Calculated properties

Q: What does r²SCAN give for CaNdScO4 (space group Pnma, No. 62) (remark: 4f moments left out)?
A: The net moment is 0.0 μB per atom.

Q: What does r²SCAN give for Pd5Al4Sn2 (space group P-3m1, No. 164)?
A: The net moment is 0.0 μB per atom.

Q: What does r2SCAN+rVV10 give for KAgTeS3 (space group P21/c, No. 14)?
A: The net moment is 0.0 μB per atom.

Task: estimate the r²SCAN result for HfZrCuZn2Al (space group Cm, No. 8).
Answer: bulk modulus 124 GPa

Task: estimate the HSE06, as a correction to r2SCAN+rVV10 result for the (111) Pb2Hf2Ge11O30 surface (space group C2/m, No. 12).
Answer: ionisation energy by HSE06 8.67 eV and electron affinity by HSE06 at the most stable face 6.00 eV

Task: estimate the the study of a defect (r2SCAN, against HSE06's band edges) result for interstitial Cu in ZrO2 (space group P42/nmc).
Answer: defect's formation energy in mid-gap, under the growth that favours it 2.88 eV and mid-gap cost of interstitial Cu from its element 2.88 eV

Q: What does r²SCAN give for LiIn14RuO24 (space group P-1, No. 2)?
A: The shear modulus is 59 GPa and the Young's modulus is 156 GPa.

Q: What does r²SCAN give for AgSc15O16(SeO3)8 (space group P1, No. 1)?
A: The calculated band gap is 1.0 eV.